CuLaBaO<sub>4</sub> in I4mm by AM05 → DOS within ~0.4 eV of E<sub>F</sub> 0.280 states/eV per atom
Zn<sub>2</sub>Pt<sub>4</sub>MgGe in P4/mmm by r2SCAN+SOC → DOS within ~0.4 eV of E<sub>F</sub> 0.268 states/eV per atom
ordered Zr<sub>1.5</sub>Ti<sub>1.5</sub>TaN in Fmmm by r2SCAN+SOC → DOS within ~0.4 eV of E<sub>F</sub> 0.726 states/eV per atom
Au<sub>4</sub>Ta in I4/mmm by LDA → DOS within ~0.4 eV of E<sub>F</sub> 0.439 states/eV per atom